Computed values

Formula, Space group, Functional, Result, expt.
PbSn2(SO4)2(SeO4)4, P-1, r2SCAN+rVV10, D_calc 4.45 g cm⁻³; cohesive energy 3.92 eV per atom, -
NaSr₂Y₃Ag₃Te₉, #62, DFT (r2SCAN), D_calc 5.76 g cm⁻³; energy relative to competing phases 35 meV atom⁻¹; cohesive energy 3.84 eV per atom; Fermi-level density of states 0.25 per eV per atom, -
Ca₃FeScSi₃O₁₂, #206, r2SCAN+U, D_calc 3.68 g cm⁻³; energy relative to competing phases 2 meV atom⁻¹, -
Ca₁₅OsO₁₆, #123, DFT (r2SCAN), D_calc 4.06 g cm⁻³; energy relative to competing phases 95 meV atom⁻¹; cohesive energy 5.64 eV per atom, -
Hg₂GeSiP₄, #121, r2SCAN+rVV10, D_calc 6.02 g cm⁻³; energy relative to competing phases 91 meV atom⁻¹; cohesive energy 3.05 eV per atom; Fermi-level density of states 0.01 per eV per atom, -
La₂NiBi, #62, DFT (PBEsol), D_calc 8.18 g cm⁻³; energy relative to competing phases 0 meV atom⁻¹; Fermi-level density of states 1.06 per eV per atom, -
CoAuO₂, #194, r2SCAN+U, D_calc 10.88 g cm⁻³; energy relative to competing phases -37 meV atom⁻¹, -
wurtzite-stannite Cu₂CdSiS₄, -, r2SCAN+rVV10, D_calc 4.36 g cm⁻³; energy relative to competing phases -16 meV atom⁻¹; cohesive energy 3.97 eV per atom, "density = 4.27 g/cm³ (orthorhombic, X-ray density)"